First-principles data

crystal; symmetry; case; functional; remark; result
Br2 oxidation of the Si–H bond of the Si model cluster SiH(SiH3)2–H in water; -; 3 additional explicit water molecules, 1 M etchant, single-step oxidation; r2SCAN-D4/SMD//B3LYP-D4; "this method missed its lab check; no saddle was found, so a constrained structure stands in for it"; Gibbs energy of the transition state relative to the separated reactants (Si-O forms, H-Br forms, Si-H breaks, Br-Br breaks and H transfer, 25 °C) 38.5 kJ/mol
splitting of the Si–Si bond of the SiGe model cluster SiH(GeH3)(SiH3)-SiH3 on reaction with the F⁻ anion under aqueous conditions; -; microsolvated by 3 extra waters, 1 mol/L etchant, associative route; ωB97M-V/SMD//B3LYP-D4; "this method missed its lab check; the change with temperature is unreliable"; "Gibbs free energy of activation ΔG‡ at 80 °C for the greatest climb from the reactants or any previously reached minimum 121.2 kJ/mol; log10 of the reaction rate per bond in 1/s from the Eyring equation at 80 °C with 1 M etchant -5.1"
homonuclear pair of neutral xenon atoms in isolation; -; lowest electronic state found, relative to the separated-atom limit; scalar-relativistic Hartree-Fock; the same calculation in r2SCAN missed its lab check on noble gases' repulsion below 80 eV; "E_int at R = 2.4 Å 6.914 eV; E_int at R = 2.6 Å 4.071 eV; E_int at R = 2.8 Å 2.373 eV; E_int at R = 3 Å 1.369 eV; E_int at R = 3.25 Å 0.679 eV; E_int at R = 3.5 Å 0.331 eV"
molybdenum (Mo); No. 229; sulfur at an interstitial site; r2SCAN + defect scattering theory; -; residual resistivity per atomic percent in the dilute limit 11.4 μΩ cm per at.%
slab model of the orthorhombic Pca21 HfO2 (101) surface (free-standing, 6 cation layers); -; polar axis along c, clean surfaces; r2SCAN+rVV10; "the same calculation in HSE06 missed its lab check; it may have no barrier to the lower form; only metastable; the k-mesh can miss a band edge"; "bulk-referenced IP on the positive side of the polarization 5.69 eV; ionization energy from the bulk VBM at the negative polar surface 7.78 eV"
dissociation step *Zn(C2H5)F → *ZnF + *C2H5 on the (111) facet of Ir; -; -; optB88-vdW//rev-vdW-DF2; the same calculation in rev-vdW-DF2 missed its lab check; "activation energy (E_a) relative to the adsorbed reactant state 0.35 eV; E_TS relative to the gas-phase reactant -1.04 eV"
glassy InGaZnO4; -; "Zn atom (with a share of the trapped electrons; neighbours O at 1.95, 2.00 and 2.14 Å; nearest metal Zn at 2.48 Å; 3.54 Å from the defect) at interstitial H (charge -1; as a hydroxyl; nearest metals Zn at 2.3 Å, In at 2.4 Å, Zn at 2.4 Å, Zn at 2.5 Å and Zn at 2.8 Å)"; r2SCAN ΔSCF; "not checked against measurements; a learned potential made the glass; it may ionize in a larger cell; metals trap two of the electrons, and in HSE06 such forms are almost never as stable as charge +1; includes a lasting rearrangement of the glass; without the cell's charged background, about 0.2 eV higher per unit of positive charge"; core-electron binding energy shift ΔCEBE of Zn 2p from the Zn mean in the defect-free film -0.63 eV
CaF2; Fm-3m; interstitial Mg; r2SCAN meta-GGA; the guest may have taken a host atom's site; Bader charge of the Mg atom in charge state 0 0.68 e
Pt(001)/P4mm-BaTiO3(001)/Pt(001) junction in short circuit; -; 17-cation-layer film, TiO2 termination, biaxial epitaxial strain of -2%, fcc-Pt strained to the film lattice, abrupt monodomain model; PBEsol on r2SCAN+rVV10 geometries; "not checked against measurements; sensitive to the k-mesh; carriers spilled into the film in r2SCAN+rVV10, so barriers and fields reflect a pinned band edge, not the interface"; E_z in the film (+z along the out-of-plane polarization) -2.0 MV/cm
copper (Cu); No. 225; substitutional zirconium; DFT (PBEsol); this method missed its lab check; principal value of the isotropic elastic dipole tensor, P (positive = expansive) 11.8 eV
organosilicate glass (SiCOH) with one methyl group to each Si (modelled as Si22C22O33H66); -; one triplet O2 molecule, at one cell's bottleneck, centred 1.5 Å from the nearest atom of the undisturbed glass, closest contact O to H 2.47 Å; rev-vdW-DF2 on r2SCAN+rVV10 geometries; "not checked against measurements; the glass is a bond-switching model; the search can miss sites where the gas takes an electron or reacts; the gas only turns or shifts at the saddle; the top is approximate, as no saddle converged"; "overall permeation barrier along the optimal minimum-energy path (MEP) through the glass, referenced to the isolated gas species 0.17 eV; percolation barrier for diffusion through the glass, measured from the deepest site 0.38 eV"
elementary step CHNH2* + * → CHNH* + H* on W(110); -; -; rev-vdW-DF2; this method missed its lab check; activation energy (E_a) relative to the adsorbed reactant state 0.74 eV
the reaction CHCHCH* → C2H2* + CH* on Al/Rh-terminated RhAl(110); -; -; harmonic transition-state theory on rev-vdW-DF2; "this method missed its lab check on barriers; the saddle has no imaginary mode on a rigid slab; the barrier may be too low, as DFT didn't follow the whole path"; "base-10 logarithm of the forward reaction rate constant in s⁻¹ at 200 °C 1.1; base-10 logarithm of the forward reaction rate constant in s⁻¹ at 300 °C 3.2; base-10 logarithm of the forward reaction rate constant in s⁻¹ at 400 °C 4.7; log10(k_rev/s⁻¹) at 300 °C, per site at unit coverages 3.6"
wurtzite-structure AlN containing 16.7 at.% calcium and 16.7 at.% zirconium relative to total cations; -; cell and ions relaxed to zero stress, single Al32Ca8Zr8N48 SQS cell; HSE06 hybrid DFT; -; stiffened longitudinal acoustic velocity along c 8.04 km s⁻¹
SnS-type GeSe monolayer; -; at -1% biaxial strain, in a form with the polar displacement turned along the zigzag axis, on the polar form's lattice; r2SCAN meta-GGA; "not checked against measurements; the gap closes away from the polar form, so it's sensitive to the k-mesh"; E − E_polar 671.24 meV per 4-atom cell
gas-phase dissociative electron attachment e⁻ + Zr(NH2)2(NMe2)2 → Zr(NH2)(NMe2)2⁻ + NH2; -; -; ωB97M-V//ωB97X-D3(BJ); not checked against measurements; 0 K thermochemical limit for the reaction 4.20 eV